Crystal, Symmetry, System, Method, Remark, Result
Hf2 Ir1(100), #139, 6.5 Å thick film, DFT (LDA), -, average DOS within approximately ±0.2 eV of the Fermi level 1.004 states/eV per atom
Al1 Cu1 Hf1 Ir1, #216, -, DFT-r2SCAN, -, average DOS within approximately ±0.2 eV of the Fermi level 0.567 states/eV per atom; average electron speed at the Fermi level 4.399 10⁵ m/s
Mg2LaAu4Zn, R-3m, "(11-20) surface, 4.5 Å film", DFT-r2SCAN, -, average DOS within approximately ±0.2 eV of the Fermi level 0.528 states/eV per atom
Mo2 V3(11-20), #166, 4.2 Å thick film, DFT-PBEsol, -, average DOS within approximately ±0.2 eV of the Fermi level 1.567 states/eV per atom
Al1 Mg4 Pt5(110), #123, 8.3 Å thick film, r²SCAN+SOC, -, average DOS within approximately ±0.2 eV of the Fermi level 0.341 states/eV per atom
Co1 Mn5(10-10), #189, 14.7 Å thick film, DFT-PBEsol, -, average DOS within approximately ±0.2 eV of the Fermi level 1.360 states/eV per atom
TiCo2Al2, -, "(100) film, about 11 Å thick, with Ge for the outermost Al", DFT-HSE06, -, average DOS within approximately ±0.2 eV of the Fermi level 0.303 states/eV per atom; spin polarisation near the Fermi level 22.96 %; largest atomic spin magnetic moment 1.845 μ_B
Ge1 Ir1 Mg1(100), #129, 12.2 Å thick film, DFT (LDA), -, average DOS within approximately ±0.2 eV of the Fermi level 0.514 states/eV per atom
Au4 Cu5 Ni1(110), #123, 4.1 Å thick film, optPBE-vdW, -, average DOS within approximately ±0.2 eV of the Fermi level 0.586 states/eV per atom
Ir1 Ni1 Y2(010), #11, 6.1 Å thick film, DFT-PBEsol, -, average DOS within approximately ±0.2 eV of the Fermi level 0.748 states/eV per atom
Ta6Mo, I4/mmm, "(101) surface, 9.6 Å film", r²SCAN+SOC, -, average DOS within approximately ±0.2 eV of the Fermi level 0.873 states/eV per atom
P1 Pd1 Ru1(110), #216, 7.8 Å thick film, optB88-vdW, -, average DOS within approximately ±0.2 eV of the Fermi level 0.606 states/eV per atom
Hf2VCN2, P3m1, "(11-20) surface, 9.4 Å film", DFT-HSE06, -, average DOS within approximately ±0.2 eV of the Fermi level 0.257 states/eV per atom
Ca2Zn3In, Cm, -, r²SCAN+D3(BJ)-ATM, -, average DOS within approximately ±0.2 eV of the Fermi level 0.434 states/eV per atom
Ba1 P1 Pd1(100), #109, 4.4 Å thick film, DFT-HSE06, doubtful, average DOS within approximately ±0.2 eV of the Fermi level 0.411 states/eV per atom
Al2 La3 Mg1, #123, -, DFT-r2SCAN, -, average DOS within approximately ±0.2 eV of the Fermi level 0.673 states/eV per atom
Al1 Ba1 Si2 Zn1(100), #119, 6.7 Å thick film, DFT-HSE06, -, average DOS within approximately ±0.2 eV of the Fermi level 0.428 states/eV per atom
As1 Hf1 Mo1(10-10), #189, 12.2 Å thick film, DFT-PBEsol, -, average DOS within approximately ±0.2 eV of the Fermi level 0.592 states/eV per atom
Nb8 Ta3(001), #12, 18.6 Å thick film, DFT-PBEsol, -, average DOS within approximately ±0.2 eV of the Fermi level 1.343 states/eV per atom
Au1 Bi1 In2 Sn1(11-20), #156, 6.8 Å thick film, r²SCAN+SOC, -, average DOS within approximately ±0.2 eV of the Fermi level 0.358 states/eV per atom
CaTaGe, P4/nmm, -, DFT-r2SCAN, -, average DOS within approximately ±0.2 eV of the Fermi level 0.471 states/eV per atom
Pd2 W1(100), #71, 5.5 Å thick film, DFT-PBEsol, -, average DOS within approximately ±0.2 eV of the Fermi level 0.551 states/eV per atom
Sn2 V1(0001), #180, 7.3 Å thick film, DFT-r2SCAN, -, average DOS within approximately ±0.2 eV of the Fermi level 0.531 states/eV per atom; spin polarisation near the Fermi level -33.69 %; largest atomic spin magnetic moment 2.713 μ_B
Ag1 Hf1(001), #129, 19.6 Å thick film, DFT-r2SCAN, -, average DOS within approximately ±0.2 eV of the Fermi level 0.736 states/eV per atom